First-principles data

bulk AlF3 (space group R-3c), etch reaction AlF3(s) + H2O(g) → AlF2(OH)(g) + HF(g) by r2SCAN+rVV10 => overall reaction energy, normalized per atom removed 3.88 eV
bulk LaCl3 (space group P63/m), etch reaction LaCl3(s) + 2 CH3SH(g) → LaCl(SCH3)2(g) + 2 HCl(g) by ωB97M-V//r2SCAN+rVV10 (remark: only r2SCAN+rVV10 has a lab check's verdict) => overall reaction energy, normalized per atom removed 5.57 eV
(100)-oriented HfF₄ surface, reaction Hf* + 4 F* + 4 CH3COOH(g) → Hf vacancy + Hf(CH3COO)4(g) + 4 HF(g) at a top Hf atom (originally bonded to 6 F), 1.52 nm² slab cell by ωB97M-V//r2SCAN+rVV10 (remark: r2SCAN+rVV10 missed its lab check on which materials etch) => overall reaction energy, normalized per atom removed 3.82 eV
fluorinated m-ZrO₂(-111), F areal density 18.0 × 10¹⁴ cm⁻², reaction Zr* + 4 F* + 3 H2(g) → Zr vacancy + ZrH3F(g) + 3 HF(g) at a top Zr atom (originally bonded to 6 F; already out on the surface, 6.4 Å from its lattice site), reconstructed surface, 1.33 nm² cell by HSE06-D3(BJ)//r2SCAN+rVV10 (remark: r2SCAN+rVV10 missed its lab check on which materials etch; the surface has many rebuilt forms, and lower ones may exist; the surface is metastable, as it has a lower form) => overall reaction energy, normalized per atom removed 9.01 eV
bulk ScF3 (space group Pm-3m), etch reaction ScF3(s) + 2 NH3(g) → ScF(NH2)2(g) + 2 HF(g) by ωB97M-V//r2SCAN+rVV10 (remark: only r2SCAN+rVV10 has a lab check's verdict) => overall reaction energy, normalized per atom removed 6.39 eV
bulk Cu2O (space group Pn-3m), etch reaction 1/2 Cu2O(s) + HCl(g) + NH3(g) → CuCl(NH3)(g) + 0.5 H2O(g) by RPBE//r2SCAN+rVV10 (remark: only r2SCAN+rVV10 has a lab check's verdict) => overall reaction energy, normalized per atom removed -0.75 eV